Calculated properties

barium diselenite (space group C2/c, #15), freestanding sheet, 2-layer by LDA -> ionisation energy 6.51 eV
Pb4SnS5 (space group C2/m, #12), (110) surface, thickness t = 7.8 Å by WC -> ionisation energy 4.68 eV